Calculated properties

## low-cristobalite SiO2(101) with surface Si–CH3 species at an areal density of 4.9 nm⁻², O atom (in N2O; bonded to N, and to Si of the surface) of reacted N2O (turned into CH3N2O (with CH3 from the slab, on Si)), adsorbed at an areal density of 0.61/nm²
r2SCAN ΔSCF on r2SCAN+rVV10 geometries results
remark: its lab check passed, but had no case like this; other products may be lower
core-level O 1s binding energy (from the vacuum level of the adsorbate-free surface, calibrated to one measured line): 536.95 eV
core-level O 1s binding-energy shift (relative to the substrate's own line): 0.13 eV
initial-state part of the O 1s shift (relative to the substrate's own line): 0.90 eV
final-state (screening) part of the O 1s shift (relative to the substrate's own line): -0.77 eV